First-principles data

Compound & Symmetry & System & Theory & Remark & Surface energy per unit area [J m⁻²] \\
\hline
(100) ZrMnGe surface & No. 139 & 11.3 Å thin film & r2SCAN+rVV10 & - & 2.21 \\
(10$\bar{1}$0) Zr$_3$PtCu$_2$Al$_3$ surface & No. 189 & 17.0 Å thin film & DFT-PBEsol & - & 2.29 \\
(111) L12 Pd$_3$Ag surface & - & 9.0 Å thin film & rMS-RPBEl & doubtful: it includes the strain energy of another functional's geometry & 1.23 \\
(100) Zr$_3$CoBi surface & No. 11 & 13.5 Å thin film & DFT-PBEsol & - & 1.21 \\
(100) La$_2$ScGe$_2$ surface & No. 127 & 14.9 Å thin film & BEEF-vdW & doubtful: it includes the strain energy of another functional's geometry & 1.24 \\
RhGe & Pnma & (001) surface, 6.5 Å film & DFT-r2SCAN & - & 1.64 \\
(110) CaLaAuZn surface & No. 216 & 7.7 Å thin film & DFT-r2SCAN & - & 0.83 \\
CaRuSn & P4/nmm & (100) surface, 9.0 Å film & r2SCAN+rVV10 & doubtful: it includes the strain energy of another functional's geometry & 1.39 \\
(10$\bar{1}$0) Nb$_2$NiAl$_3$ surface & No. 194 & 8.9 Å thin film & DFT-r2SCAN & - & 2.25 \\
(11$\bar{2}$0) Ga$_5$N$_2$As$_2$Sb surface & No. 160 & 5.6 Å thin film & MACE-MPA-0 (machine-learned potential) & - & 0.27 \\
(100) lutetium cobaltite perovskite surface & - & 5.4 Å thin film & DFT-r2SCAN & - & 1.85 \\
(100) CrCu$_8$ surface & No. 139 & 7.6 Å thin film & DFT-PBEsol & - & 1.93 \\
(110) Heusler NbCo$_2$Al surface & No. 225 & 4.2 Å thin film & SOGGA & doubtful: it includes the strain energy of another functional's geometry & 2.46 \\
(110) C49 hafnium digermanide surface & - & 3.7 Å thin film & DFT-PBEsol & - & 1.79 \\
(001) TeSe surface & No. 19 & 5.6 Å thin film & DFT-PBEsol & - & 0.14 \\
(010) CaRhZn surface & No. 62 & 6.6 Å thin film & DFT (LDA) & doubtful: it includes the strain energy of another functional's geometry & 1.47 \\
(010) Y$_2$SSe$_2$ surface & No. 71 & 8.4 Å thin film & PET-OMat-S (machine-learned potential) & - & 0.38 \\
(100) Zr$_2$N$_2$O surface & No. 139 & 6.0 Å thin film & DFT (LDA) & doubtful: it includes the strain energy of another functional's geometry & 1.27 \\
(101) ZrTiSn surface & No. 129 & 10.6 Å thin film & HSE12 & doubtful: it includes the strain energy of another functional's geometry & 2.16 \\
(11$\bar{2}$0) Cu$_4$Al$_3$ surface & No. 160 & 5.4 Å thin film & OFR2 & doubtful: it includes the strain energy of another functional's geometry & 1.29 \\
(100) Rh$_3$Ga surface & No. 59 & 8.7 Å thin film & DFT (LDA) & doubtful: it includes the strain energy of another functional's geometry & 2.01 \\
(100) perovskite strontium hafnium sulfide surface & No. 62 & 10.6 Å thin film & HISS+SOC & doubtful: it includes the strain energy of another functional's geometry & 0.67 \\
GdF3 & Pnma & (100) surface, 9.8 Å film & N12 & doubtful: it includes the strain energy of another functional's geometry & 0.87 \\
(100) Cd$_2$SnSiP$_4$ surface & No. 82 & 14.4 Å thin film & MS1 & doubtful: it includes the strain energy of another functional's geometry & 0.83 \\